Simulation summary

Task: estimate the r²SCAN result for WC (P-6m2) (WC-type structure, in tension along [10-11], other stresses relaxed).
Answer: bond distance r_W–C (bond with the largest elongation, ε_tensile = 0%) 2.199 angstrom, bond distance r_W–C (bond with the largest elongation, ε_tensile = 1%) 2.218 angstrom, bond distance r_W–C (bond with the largest elongation, ε_tensile = 2.5%) 2.248 angstrom, bond distance r_W–C (bond with the largest elongation, ε_tensile = 5%) 2.305 angstrom, bond distance r_W–C (bond with the largest elongation, ε_tensile = 7.5%) 2.369 angstrom and bond distance r_W–C (bond with the largest elongation, ε_tensile = 10%) 2.454 angstrom